Crystal	Symmetry	Functional	Result
In4GaP3As2	R3m	PET-MAD-S 1.6 (machine-learned potential)	G_H 30.07 GPa; Hill Young's modulus E_H 77.69 GPa; Poisson's ratio from the Hill-averaged bulk and shear moduli 0.292; empirical Vickers hardness estimate 4.541 GPa; v_L (polycrystal) 4.528 km s⁻¹; aggregate shear-wave velocity V_S 2.455 km s⁻¹
FePdPt2	Pmmm	EAM (force field)	G_H 73.90 GPa; Hill Young's modulus E_H 202.5 GPa; Poisson's ratio from the Hill-averaged bulk and shear moduli 0.370; v_L (polycrystal) 4.657 km s⁻¹; aggregate shear-wave velocity V_S 2.114 km s⁻¹; θ_D^el 295.3 K